Simulation summary

r2SCAN meta-GGA gives a (100)-oriented Ba2InO3F surface (P4/nmm) (terminated by Ba2InO3F over Ba2InO3F) a Δz of surface In (positive away from the slab center) of -0.04 Å and a Δz of surface F (positive away from the slab center) of -0.56 Å.

r2SCAN meta-GGA gives a (10-10)-oriented Mo2GaC MAX phase surface (P6_3/mmc) (terminated by Ga (out of Mo2Ga) over 2 Mo (out of Mo2Ga) and 2 C) a Δz of surface Ga (positive away from the slab center) of -0.17 Å.

r2SCAN meta-GGA gives a (101)-oriented Nb4CrSi3 surface (I4/mcm) (terminated by Nb over Si) a Δz of surface Nb (positive away from the slab center) of -0.32 Å.

r2SCAN meta-GGA gives a (100)-oriented Nb4FeP surface (P4/mcc) (terminated by half a plane of P over Nb) a Δz of surface P (positive away from the slab center) of -0.25 Å.

r2SCAN meta-GGA gives a (010)-oriented AgInTiS3 surface (Cmcm) (terminated by Ag over In) a Δz of surface Ag (positive away from the slab center) of -0.71 Å.

r²SCAN+rVV10 gives a (100)-oriented Hg2CdSeS2 surface (Cmc2_1) (terminated by HgS over CdSe) a Δz of surface S (positive away from the slab center) of -0.01 Å and a Δz of surface Hg (positive away from the slab center) of -0.31 Å.

r2SCAN meta-GGA predicts that the (100) surface plane of MnSn2 (manganese distannide) (I4/mcm) (terminated by Sn over Mn) has a Δz of surface Sn (positive away from the slab center) of -0.08 Å.

r2SCAN meta-GGA predicts that the (100) surface plane of Ta2O5 (tantala) (Pbam) (terminated by O over Ta) has a Δz of surface O (positive away from the slab center) of -0.98 Å.